Formula & Symmetry & System & Theory & Remark & Principal ¹⁷⁷Hf hyperfine value (smallest in size) [MHz] & Principal ¹⁷⁷Hf hyperfine value (middle in size) [MHz] & Principal ¹⁷⁷Hf hyperfine value (largest in size) [MHz] \\
\hline
monoclinic HfO2 & P21/c & S on O's site next to Ta on Hf's site, charge -1, spin 1, on the O site with 3 Hf at a mean 2.08 Å, about C1 symmetry, nucleus: Hf with 7 O at 2.06 to 2.25 Å, 3.32 Å from the atom with the most spin & HSE06 hybrid DFT & hardly checked against measurements for such a metal; the isotropic part lacks core polarization & 5.20 & 5.48 & 5.68 \\
HfZrO4 & Pc & Ta on Hf's site next to a vacancy of O, polar orthorhombic phase, Hf and Zr in alternate (001) planes, charge 0, spin 1/2, on the O site with 2 Hf and 2 Zr at a mean 2.19 Å, about C1 symmetry, nucleus: Hf with 6 O at 2.02 to 2.23 Å, 3.52 Å from the atom with the most spin & HSE06 hybrid DFT & hardly checked against measurements for such a metal; the isotropic part lacks core polarization & -7.11 & -8.49 & -8.77 \\
HfSiO4 & I41/amd & N on O's site next to Si on Hf's site, charge 0, spin 1/2, about Cs symmetry, nucleus: Hf with 7 O at 2.11 to 2.25 Å and 1 N at 2.41 Å, 2.41 Å from the atom with the most spin & HSE06 hybrid DFT & the isotropic part lacks core polarization & -12.4 & -12.5 & -14.5 \\